First-principles data

Crystal & Symmetry & Method & Result \\
\hline
InBi$_4$Se$_7$ & P$\bar{3}$m1 & PBEsol+SOC & unscreened plasma energy ħω_pl 1.9 eV; root-mean-square Fermi velocity 0.23 ×10⁶ m/s; electron–phonon coupling-weighted log-average phonon energy ħω_log 6.7 meV; α²F(ω)/ω-weighted RMS phonon energy 8.1 meV; electron-phonon coupling constant λ times mean square phonon energy 210 meV²; energy below which phonons contribute 50% of the EPC constant λ 6.8 meV \\
Tb₂FeC₄ & Ibam & DFT-r2SCAN & rms vibrational amplitude of Tb in the a direction at 298 K 0.067 Å; √⟨u_b²⟩ of Tb at 298 K 0.070 Å; r.m.s. amplitude of thermal vibration of Tb along the c-axis at T = 298 K 0.062 Å; rms vibrational amplitude of Fe in the a direction at 298 K 0.055 Å; √⟨u_b²⟩ of Fe at 298 K 0.080 Å; r.m.s. amplitude of thermal vibration of Fe along the c-axis at T = 298 K 0.060 Å \\